Simulation summary

At the RPBE level, Ni_4 cluster on the clean Ti-terminated TiN(111) surface (lowest-lying isomer found, unreacted with the support) (remark: the same calculation in r2SCAN+rVV10 missed its lab check; the program warned about an electronic state; the slab's magnetism may be an artefact) shows an island binding energy per atom with respect to well-separated adatoms (> 0 if bound) of 0.17 eV, a dissociation energy for loss of one atom as an isolated adatom of 0.19 eV, an excess energy per atom relative to the bulk metal of -0.19 eV, an E_bind per atom, free-atom reference (positive = stable) of 4.32 eV and a fragmentation energy, N → 2 + 2 atoms, both fragments adsorbed of 0.38 eV.
According to r2SCAN+rVV10, a supported Mo_6 cluster on hydroxylated α-Al2O3(0001) at a bridging-OH density of 15.3 nm⁻² (lowest-lying isomer found, unreacted with the support) (remark: this method missed its lab check; rests on an intact structure that is metastable against reacting with the surface) has an island binding energy per atom with respect to well-separated adatoms (> 0 if bound) of 2.48 eV, a dissociation energy for loss of one atom as an isolated adatom of 3.40 eV, an excess energy per atom relative to the bulk metal of 2.96 eV, an E_bind per atom, free-atom reference (positive = stable) of 3.03 eV, a fragmentation energy, N → 4 + 2 atoms, both fragments adsorbed of 4.22 eV and a fragmentation energy, N → 3 + 3 atoms, both fragments adsorbed of 5.50 eV.